Calculated properties

formula; symmetry; functional; distance to the next valence band [eV]
Al2H5Mn; #107; r²SCAN; 2.74
Ba3Nb2O9Sn; #164; r²SCAN; 2.26
AcK2N4Re; #82; r²SCAN; 0.00
BCl4Na; #121; r²SCAN; 0.33
double perovskite MgMoO6Sr2; #14; r²SCAN; 0.00
AlBr6LiRb2; #164; r²SCAN+rVV10; 0.16
O4ScTa; #15; r²SCAN; 0.15
O12Se3WY2; #2; r²SCAN; 0.03
Sc4Hf3O12; P1; r²SCAN; 0.00
NbS2Se2Tl3; #42; r²SCAN+rVV10; 0.42
HgCdAt4; P-4m2; r²SCAN+rVV10; 0.00
C14H11BrClNO; #2; r²SCAN+rVV10; 0.02
La2CdO4; C2/m; r²SCAN; 0.02
LiHoAuAl; F-43m; r²SCAN; 0.68
Br8In2Sn3; #12; r²SCAN+rVV10; 0.51
C6H7ClO3; #62; r²SCAN+rVV10; 0.00